Within r2SCAN+rVV10 on r2SCAN geometries, cleavage along a (100) plane doped with Se at Cu sites in Cu in Fm-3m, cubic (3.92 Se per nm² or 1 per 4 primitive cells of the plane, neutral cell, cut between atomic planes 1.79 Å apart) (remark: not checked against measurements) is found to have a change in rigid work of separation per Se atom relative to the pure crystal of -1.61 eV, an ideal cleavage strength (rigid separation, estimated at the opening where the r2SCAN stress peaks) of 18.1 GPa and a relative change in cohesive strength vs. the pure crystal (estimated at the r2SCAN peak-stress separation) of -28.2 %.